Calculated properties

| crystal | space group | system | theory | remark | result |
|---|---|---|---|---|---|
| AgIn2Sr | P4/mmm, tetragonal | +3% [100] uniaxial strain, lateral dimensions fixed | DFT-PBEsol | doubtful | strain-induced change in total energy 4.783 meV atom⁻¹ |
| SrSn2 | P4332 | - | PBE+D3(BJ) | doubtful: it includes the strain energy of another functional's geometry | formation energy -0.42 eV per atom |
| LiPd2Tl | I4/mmm | - | WC | - | calculated electronic band gap 0.00 eV |
| MnPtO3 | R-3 | - | PBE+U | - | volume per atom 11.9 Å³ per atom |